DFT results

Within DFT-LDA, tetragonal LiNaCs2Te2 (space group P-4m2) is found to have an atomic volume of 34.7 A^3/atom.
Vac_{O} (q = 0) in trigonal CsGeO6I (space group P312) (27-site supercell, all Δμ = 0 relative to the elemental phases) was studied in HSE, where its formation energy E_f equals 1.42 eV.
monoclinic ZnPd2Si2 (space group C2/m) was studied in r²SCAN, where its B0 equals 132 GPa.
trigonal CrRbSe2(11-20) (space group P-3m1) (film thickness 7.6 Å) was studied in mBEEF, where its magnetic moment per atom equals 0.75 μB/atom.